Q: What does r2SCAN give for the (11-23) La3TbO6 surface (R-3)?
A: The surface energy γ is 1.03 J/m².

Q: What does r2SCAN give for the (210) orthorhombic AgAlO2 surface?
A: The surface energy γ is 1.30 J/m².

Q: What does r2SCAN+rVV10 give for the (10-2) As2S5 surface (P21/c)?
A: The surface energy γ is 0.14 J/m².

Task: estimate the r2SCAN result for the (001) Ba2UN3 surface (Cmme).
Answer: surface energy γ 0.41 J/m²

Q: What does r2SCAN give for the (100) surface of Ca3Ga2Ge2SiO12 (I41/acd) (remark: may be polar)?
A: The surface energy γ is 1.48 J/m².

Q: What does r2SCAN give for the (221) surface of ThBi (Pm-3m)?
A: The surface energy γ is 0.77 J/m².

Task: estimate the r2SCAN+rVV10 result for the (312) RbHg2In4 surface (I4/mmm).
Answer: surface energy γ 0.41 J/m²

Task: estimate the r2SCAN result for the (100) BaY2MgO5 surface (Pnma).
Answer: surface energy γ 1.25 J/m²

Task: estimate the r2SCAN result for the (11-21) surface of Li3Ni2Al3 (P-62m).
Answer: surface energy γ 1.27 J/m²

Task: estimate the r2SCAN result for the (10-14) Hf2AuAl3 surface (R-3m).
Answer: surface energy γ 1.89 J/m²

Q: What does r2SCAN+rVV10 give for the (010) CrB-type YGe surface?
A: The surface energy γ is 1.19 J/m².

Task: estimate the r2SCAN result for the (20-1) Ag2HgGeTe3S surface (Cm).
Answer: surface energy γ 0.28 J/m²

Task: estimate the r2SCAN+U result for the (01-12) surface of FeV3(PO4)6 (R3).
Answer: surface energy γ 0.93 J/m²

Task: estimate the r2SCAN result for the (511) surface of Y4PtZn (F-43m).
Answer: surface energy γ 1.18 J/m²

Task: estimate the r2SCAN result for the (10-1) Sr14Nb6O29 surface (P1) (remark: perhaps lowered by a distortion).
Answer: surface energy γ 0.91 J/m²

Task: estimate the r2SCAN result for the (112) Fe8Co3 surface (C2/m).
Answer: surface energy γ 2.66 J/m²

Task: estimate the r2SCAN result for the (100) Ni7PtGe8 surface (P-1) (NM calculation).
Answer: surface energy γ 1.44 J/m²

Task: estimate the r2SCAN result for the (10-2) Sr2ScF7 surface (P21/c).
Answer: surface energy γ 0.59 J/m²

Q: What does r2SCAN give for the (10-10) Fe6Ge2Si surface (P-62m)?
A: The surface energy γ is 1.69 J/m².

Q: What does r2SCAN give for the (001) surface of Cs2Li2GeO4 (P-1)?
A: The surface energy γ is 0.32 J/m².

Task: estimate the r2SCAN+rVV10 result for the (100) MgHgGe2P4 surface (I-4).
Answer: surface energy γ 0.97 J/m²

Task: estimate the r2SCAN+D4 result for the (001) ScAsS3 surface (P21/m).
Answer: surface energy γ 0.12 J/m²

Task: estimate the r2SCAN+rVV10 result for the (011) BaAl2Se4 surface (Cccm).
Answer: surface energy γ 0.35 J/m²

Task: estimate the r2SCAN+rVV10 result for the (10-1) surface of Y4CuTe8 (Pc).
Answer: surface energy γ 0.60 J/m²